DFT results

According to r2SCAN, Al2 Co1 Fe2 Ga2 (Cmm2) (2 + 2 superlattice) has a mean Ga–neighbor distance (6 nearest neighbors) of 2.438 Å.
At the HSE06 level, Ga1 Nb2 O8 Sc1 (P-1) (2 + 2 superlattice) shows a mean Ga–neighbor distance (6 nearest neighbors) of 2.013 Å.
At the HSE06 level, GaNbO4 (P2/c) shows a mean Ga–neighbor distance (6 nearest neighbors) of 1.995 Å.